Computed values

According to r2SCAN ΔSCF on r2SCAN+rVV10 geometries, a Cl atom (bonded to 3 Mo of the surface) of adsorbed atomic Cl on Mo(110)-(2×1) with 0.5 ML of O in threefold hollow sites (coverage 0.89 per nm²) (remark: not checked against measurements) has a core-level Cl 2p3/2 binding-energy shift (relative to Cl bonded to H in gaseous HCl, after adding the adsorbate-free surface's work function) of -3.41 eV, an initial-state part of the Cl 2p3/2 shift (relative to Cl bonded to H in gaseous HCl, after adding the adsorbate-free surface's work function) of 0.88 eV and a final-state (screening) part of the Cl 2p3/2 shift (relative to Cl bonded to H in gaseous HCl, after adding the adsorbate-free surface's work function) of -4.29 eV.

At the r2SCAN+rVV10 level, H<sub>2</sub> adsorbed on bare θ-TaN(0001), ending in Ta (coverage 1.12 per nm², reacted: split into 2 × H (on Ta), 1 H-H bond opened) (remark: the surface is metastable, as it has a lower form) shows a nonlocal dispersion term of the adsorption energy of -0.07 eV.